Compound, System, Theory, Remark, "Common logarithm of the net per-site reaction rate in s⁻¹ at 150 °C, competition from other reactions ignored", "Common logarithm of the net per-site reaction rate in s⁻¹ at 250 °C, competition from other reactions ignored", "Common logarithm of the net per-site reaction rate in s⁻¹ at 350 °C, competition from other reactions ignored"
amorphous SiO2 with 4.1 OH per nm², "reaction O-H* + Ru(EtCp)2 → O-Ru(EtCp)* + EtCpH (Ru(EtCp)2 = bis(ethylcyclopentadienyl)ruthenium) at a full inhibitor layer of 1,2,4-triazole (bound by triazole + OH* → C2H2N3* + H2O; 3.4 per nm²), 1.45 nm² cell, gas at 10 Pa", transition-state theory on rev-vdW-DF2//r2SCAN+rVV10, "not checked against measurements; from a constrained structure, not a true saddle; one patch of a glass that a learned potential made; the final products' energy is unknown; the slab has a lower form; with estimated vibrations", -66.9, -54.8, -46.5